We ran transition-state theory on ωB97M-V//r2SCAN+rVV10 on the reaction O-H* + Ru(EtCp)2 → O-Ru(EtCp)* + EtCpH (Ru(EtCp)2 = bis(ethylcyclopentadienyl)ruthenium) at a full inhibitor layer of trimethoxy(propyl)silane (bound by Si(nPr)(OMe)3 + H* → SiC5H13O2* + CH4O; 2.8 per nm²), less one molecule per cell, on amorphous SiO$_2$ film surface with an areal OH density of 4.1/nm² (at a gas pressure of 10 Pa, in a 1.45 nm² simulation cell) (remark: not checked against measurements; one patch of a glass that a learned potential made; the slab has a lower form; with estimated vibrations) and found that its Arrhenius activation energy of the reaction from the adsorbed state (250 °C) is 2.60 eV, its log10 of the rate constant of the reaction from the adsorbed state in s⁻¹ (250 °C) is -14.0, its log10 of the reverse rate constant in s⁻¹ (250 °C) is 4.7, its Arrhenius activation energy of desorption of the gaseous product (250 °C) is 1.13 eV, its log10 of the rate constant of desorption of the gaseous product in s⁻¹ (250 °C) is 6.9 and its log10 of the reaction probability per collision (250 °C) is -24.4.